Computed values

## bare m-ZrO2(-111) surface, surface Zr atom (bonded to 6 O, and to N of the adsorbate; 0.8 Å below the adsorbate-free surface's top heavy atom) beside intact adsorbed SiMe2(NMe2)2, θ = 0.75 nm⁻²
PBEsol ΔSCF on r2SCAN+rVV10 geometries results
remark: its lab check passed, but had no case like this; its calibration, in a metal, may not carry over; less sure for a transition metal in a compound
E_B(Zr 3d5/2) (adsorbate-free surface E_vac = 0, calibrated to one experimental line): 186.28 eV

## β-ZrF4(100) decorated with a single ZrF4 unit, reaction Zr(NH3)* + NH3(g) → Zr(NH3)2* at the added Zr atom (originally bonded to 6 F), 1.54 nm^2 surface supercell
r2SCAN+rVV10 results
remark: not checked against measurements
reaction energy for uptake of the ligand: -1.53 eV

## the aqueous cleavage of the Si-O bond of Si(OSiH3)3-OH (a cluster model of SiO2) by HF2⁻ with NH4⁺, 3 further explicit waters, etchant at 1 mol/L, its parts already together, an alternative to the lowest path found, associative path
ωB97M-V/C-PCM//B3LYP-D4 results
remark: this method missed its lab check
activation free energy at 25 °C (largest rise from the reactants or any earlier minimum): 58.6 kJ mol⁻¹

## Mg on Hf's site in a stack of amorphous HfO2 between TiN(001) electrodes with 5.2 more O per nm², 3.1 Å from the electrode's outer plane at interface 1, in the amorphous HfO2, at a site bonded to 1 N + 7 O, 8.6×10¹³ per cm²
r2SCAN meta-GGA results
remark: one site in one model; includes a wider rearrangement of the stack; not checked against measurements
formation energy at the electrode's Fermi level (against hcp Mg and hcp Hf): 3.08 eV

## Si(100)-(2×1):H with one H per dimer atom, MoCl5 adsorbed on a full inhibitor layer of butylphosphonic acid (bound by BuPO3H2 + H* → PC4H10O3* + H2; 5.1 per nm²), less one molecule per cell,, simulation cell cross-section 1.18 nm²
r2SCAN+rVV10 results
remark: not checked against measurements
molecular adsorption energy (negative if bound): -0.68 eV

## Se vacancy near the interface of amorphous HfO2 on monolayer WSe2, 1.6 Å from interface 1, on the WSe2 monolayer side
HSE06+D3(BJ) results
remark: one site in one model; this method missed its lab check
E_t − E_V (0/-1, ML WSe2): 1.13 eV
E_t − E_V (-1/-2, ML WSe2): 1.66 eV

## N on O's site in amorphous In-Ga-Zn oxide (In:Ga:Zn = 2:1:1), at an O site originally bonded to Zn at 1.99 Å, Zn at 2.02 Å, In at 2.15 Å, In at 2.17 Å
HSE06 (relaxed in HSE06) results
remark: a learned potential made the glass; not checked against measurements, and a related check on crystals missed; one site in one model
effective correlation energy U: 0.47 eV

## single gas-phase pair of neutral Ni and Lu atoms, lowest electronic state found, relative to the separated-atom limit
scalar-relativistic CCSD(T) results
remark: not checked against measurements
interaction energy at a separation of 1.5 Å: 7.147 eV
interaction energy at a separation of 1.6 Å: 2.986 eV
interaction energy at a separation of 1.8 Å: -0.991 eV
interaction energy at a separation of 2 Å: -2.321 eV

## Ru(0001) with 4.0 F/nm² on the terrace, etch step *RuO2 + *F → RuO2F(g) (the Ru is an adatom, and takes F from the terrace), 1.01 nm^2 surface supercell
rev-vdW-DF2//r2SCAN+rVV10 results
remark: not checked against measurements; a structure isn't fully relaxed
ΔE to the adsorbed final state, prior to desorption: 0.44 eV

## c-BN, oxygen on the nitrogen site, charge +1, atom: N with 4 B at 1.53 to 1.58 Å, 2.5 Å from the defect
HSE06 ΔSCF on r2SCAN geometries results
remark: such values missed their lab check
N 1s core-level shift (CLS) referenced to the ideal bulk crystal: 0.82 eV

## pre-abstraction complex for NiCl2 + H → NiCl + HCl (gas phase), spin-1/2 state
ωB97X-D3(BJ) results
relative entropy at 298 K and 1 bar (vs. separated reactants): -93.6 J/(mol K)
nickel–hydrogen interatomic distance for the additional bond joining the reactants: 1.40 Å
Ni-H Mayer bond order (extra bond between the reactants): 0.82
Hirshfeld group charge Q of the atoms originating from the first reactant: -0.08 e
net spin population on the first reactant fragment: 1.08

## bare copper(111), reaction Hf(NMe2)4 → C8H23HfN4* + H* (by C-H scission; Hf(NMe2)4 = tetrakis(dimethylamido)hafnium) at a full inhibitor layer of CF3COOH (bound by CF3COOH → C2O2F3* + ½ H2; 6.1 per nm²), less one molecule per cell,, simulation cell cross-section 1.48 nm²
optB88-vdW//r2SCAN+rVV10 results
remark: not checked against measurements
apparent barrier (transition state vs. separated reactants): -0.84 eV
ΔE‡ (from the adsorbed state): 0.54 eV
reaction energy from the separated reactants to the adsorbed products: -1.77 eV

## gas-phase dissociation GaBr3(NHMe2) → GaBr3 + HNMe2
ωB97M-V//ωB97X-D3(BJ) results
remark: not checked against measurements
ΔE_diss(0 K): 1.54 eV

## TiC (space group Fm-3m), randomly placed C vacancies, 12.0 per 100 lattice sites, or 24% of the C sites
DFT (PBEsol) results
ρ_calc: 4.78 g/cm3
volumetric strain with respect to the ideal crystal with an equal number of sites (error bar of at least 0.5 percentage points): -0.1 %

## gaseous SiHFI2, name: fluorodiiodosilane
binary-encounter-Bethe (BEB) theory on Hartree-Fock orbitals with an ωB97M-V threshold results
remark: not checked against measurements
σ_ion (total, electron impact, 10 eV): 0.0401 Å²
σ_ion (total, electron impact, 12 eV): 0.990 Å²
σ_ion (total, electron impact, 15 eV): 3.31 Å²
σ_ion (total, electron impact, 20 eV): 6.61 Å²
σ_ion (total, electron impact, 30 eV): 10.7 Å²
σ_ion (total, electron impact, 50 eV): 13.3 Å²

## an isolated pair of neutral F and Zr atoms, lowest electronic state found, head-on collision, by centre-of-mass energy
scalar-relativistic Hartree-Fock results
remark: not checked against measurements
minimum approach distance at an energy of 1 eV: 1.441 Å
minimum approach distance at an energy of 3 eV: 1.390 Å
minimum approach distance at an energy of 10 eV: 1.269 Å
minimum approach distance at an energy of 30 eV: 1.089 Å
minimum approach distance at an energy of 100 eV: 0.859 Å
minimum approach distance at an energy of 300 eV: 0.662 Å

## [HfCl6]²⁻ dissolved in water, octahedral coordination, spin singlet
B3LYP-D4/C-PCM with no outer waters results
Hf–Cl bond distance: 2.499 Å

## near-surface O out-diffusion in tetragonal WSi2(112) (Si-terminated), 1.2 oxygen atoms per square nanometer, reaching the best surface site from the best buried site no deeper than 2.15 Å
RPBE + harmonic transition-state theory on rescaled rev-vdW-DF2 geometries and vibrations results
remark: not checked against measurements; a host atom moved far off its site; almost no barrier, so only a formal rate
log10 k (k in s⁻¹) at 200 °C: 12.9
log10 k (k in s⁻¹) at 300 °C: 12.9
log10 k (k in s⁻¹) at 400 °C: 12.9

## cubic Pd (space group #225), interstitial hydrogen, p(H2) = 1 bar, compound formation neglected
r2SCAN meta-GGA results
remark: run without spin, though r2SCAN would give the crystal moments; beyond the dilute limit, so only a formal value
log10 of the hydrogen solubility (atoms per host atom) at 100 °C: -0.1
log10 of the hydrogen solubility (atoms per host atom) at 400 °C: -1.0
log10 of the hydrogen solubility (atoms per host atom) at 800 °C: -1.3

## polar orthorhombic (Pca21) Hf0.5Zr0.5O2 with Nb on 12.5% of the cation sites and N on 6.25% of the anion sites, stress-free, one quasi-random Hf14Zr14Nb4O60N4 cell
DFT (PBEsol) results
ε_r^S (static, mean): 26.9
static dielectric constant for E ∥ a (long axis), clamped cell: 23.3
strain-clamped static dielectric constant ε_bb: 29.2
low-frequency dielectric constant along [001], the polar axis, at constant strain: 28.1

## gaseous Ni(SiH3)Cl
PW6B95-D3(BJ)//ωB97X-D3(BJ) results
remark: the singlet is spin-contaminated, so the true gap may be twice this
E_S − E_T: 22.0 kJ mol⁻¹

## single gas-phase pair of neutral Ag and Pt atoms, lowest electronic state found, relative to the separated-atom limit
scalar-relativistic ωB97M-V results
remark: not checked against measurements; lacks spin-orbit coupling, which matters here
interaction energy at a separation of 1.8 Å: 6.491 eV
interaction energy at a separation of 2 Å: 1.093 eV
interaction energy at a separation of 2.2 Å: -1.123 eV
interaction energy at a separation of 2.4 Å: -1.927 eV

## hexagonal BaCu (space group #194), geometry optimized at the r²SCAN level
HSE06 hybrid DFT results
remark: without dispersion, so weakly bound layers or chains may lie too far apart
a-axis ρ₀λ figure of merit in the constant-mean-free-path approximation: 34.1 ×10⁻¹⁶ Ω m²
c-axis ρ₀λ figure of merit in the constant-mean-free-path approximation: 33.3 ×10⁻¹⁶ Ω m²
ρ_0λ from the directionally averaged conductivity in the constant-mean-free-path approximation: 33.9 ×10⁻¹⁶ Ω m²

## cubic BAs (space group F-43m), F on As's site, neutral, F relaxed off the site, 1e20 defects/cm³
r2SCAN + T-matrix and Boltzmann transport results
remark: this method missed its lab check
lattice thermal conductivity reduction at 300 K: 93 %
300 K thermal resistivity rise due to defects: 9.5 m K/kW

## polar orthorhombic (Pca21) HfO2 with In on 6.25% of the cation sites and Ta on 6.25% of the cation sites, zero external stress, single Hf28In2Ta2O64 SQS cell, concerted ferroelectric switching via tetragonal geometry
DFT (PBEsol) results
remark: not checked against measurements
ferroelectric switching barrier: 75.8 meV per formula unit
E_reversed − E_initial (dopants fixed in place): -1.5 meV per formula unit
P_s along c (ΔP/2): 54.0 μC/cm²

## perovskite BaSnO3, (001) film at -2% biaxial strain, space group I4/mcm, pseudocubic axes a ≤ b
r2SCAN+rVV10 results
remark: not checked against measurements
unit cell parameter a: 4.039 Å
unit cell parameter b: 4.039 Å
unit cell parameter c: 4.178 Å
unit-cell volume per formula unit (V/Z): 68.14 Å^3
mean interoctahedral B–X–B bond angle: 176.7 deg

## Ge–Si oxidation by HO2⁻(aq) in SiGe modeled as the Ge(SiH3)2(OH)-SiH3 cluster, with 3 extra water molecules treated explicitly, 1 mol L⁻¹ etchant, oxidation via a multistep mechanism
ωB97M-V/C-PCM//B3LYP-D4 results
remark: this method missed its lab check
Gibbs free energy of association of the separated reactants into the reactant complex at 25 °C: 5.4 kJ mol⁻¹
relative Gibbs energy of TS1 (Si-O formation, 25 °C, separated reactants taken as zero): 25.8 kJ mol⁻¹
G(INT1) − G(separated reactants) at 25 °C with the bond intact: -6.2 kJ mol⁻¹
Gibbs free energy change ΔG on going from the separated reactants to the second TS (Ge–Si scission) at 25 °C: 5.9 kJ mol⁻¹
Gibbs free energy of the second intermediate (bond cleaved, nothing in its place) relative to the separated reactants at 25 °C: -22.8 kJ mol⁻¹
Gibbs energy of the third transition state relative to the separated reactants (Ge-O forms and O-O breaks, 25 °C): 18.0 kJ/mol

## low-k organosilicate glass (SiCOH) with a 1:3 CH3:Si ratio (Si30C10O55H30 supercell), reaction Si-O + HF → Si-F + H-O of one molecule with one Si-O bond, attack at the Si of one SiO3C1 unit, 1.64 Å bond picked for low saddle-point energy, leaving O shared by 2 Si with a bridging angle of 124°
rev-vdW-DF2 on r2SCAN+rVV10 geometries results
remark: not checked against measurements; the glass is a bond-switching model
pre-reactive complex energy relative to the separated reactants (free molecule and empty glass): -0.36 eV

## bare Mo(110), reaction [S]* + Mo(CO)6 → [S]Mo(CO)5* + CO at a full inhibitor layer of benzenethiol (bound by PhSH → C6H5* + S* + ½ H2; 2.0 per nm²), 1.54 nm² cell
r2SCAN+rVV10 results
remark: not checked against measurements
reaction energy from the separated reactants to the adsorbed products: -1.32 eV
ΔE, separated reactants → separated products: 0.11 eV

## wurtzite ZnO, selenium on the oxygen site, charge q = 0, n_def = 1×10²⁰ cm⁻³
PBEsol (partly with r2SCAN force constants) + T-matrix and Boltzmann transport results
remark: the same calculation in r2SCAN missed its lab check; the longest shear waves are probably too slow
mean inverse phonon lifetime at 0.5 THz from the defect mass difference alone: 0.012 ns⁻¹
mean inverse phonon lifetime at 1 THz from the defect mass difference alone: 0.19 ns⁻¹

## single gas-phase pair of neutral Ti and Sr atoms, lowest electronic state found, relative to the separated-atom limit
scalar-relativistic MP2 results
remark: not checked against measurements
interaction energy at a separation of 0.4 Å: 2771.6 eV
interaction energy at a separation of 0.45 Å: 1964.4 eV
interaction energy at a separation of 0.5 Å: 1441.2 eV
interaction energy at a separation of 0.6 Å: 837.0 eV
interaction energy at a separation of 0.7 Å: 511.4 eV
interaction energy at a separation of 0.8 Å: 318.7 eV

## melt-quenched amorphous InGaZnO4 (quench rate 3 K/ps), Zn atom (bonded to 4 O; 3.35 Å from the defect) at interstitial H (charge -1; as a hydroxyl; nearest metals Ga at 2.4 Å, Zn at 2.5 Å, Zn at 2.6 Å, In at 2.7 Å and In at 2.8 Å)
r2SCAN meta-GGA results
remark: such values missed their lab check; a learned potential made the glass; metals trap two of the electrons, and in HSE06 such forms are almost never as stable as charge +1; includes a lasting rearrangement of the glass
C_Q(⁶⁷Zn): 26.5 MHz
asymmetry parameter η of the electric field gradient tensor: 0.17